First-principles data

When the reaction Zr* + F* + HNMe2(g) → Zr(NMe2)* + HF(g) at a top Zr atom (originally bonded to already come out onto the surface, 6.4 Å from its site, and has 6 F) on F-terminated m-ZrO2(-111) (18.0 F nm⁻²) (surface: rebuilt, cell area: 1.33 nm²) is calculated with rev-vdW-DF2//r²SCAN+rVV10 (remark: not checked against measurements; includes a rearrangement of the surface; the surface has many rebuilt forms, and lower ones may exist; the surface is metastable, as it has a lower form), the ligand uptake energy (negative = exothermic) is 0.82 eV.